Computed values

Ti₁₁Si₅ [I422, #97] was studied in r2SCAN, where its formation energy equals -0.64 eV/atom. The (20-1) surface of thortveitite-type In2Ge2O7 [C2/m] was studied in r2SCAN+rVV10, where its surface energy equals 1.26 J/m2.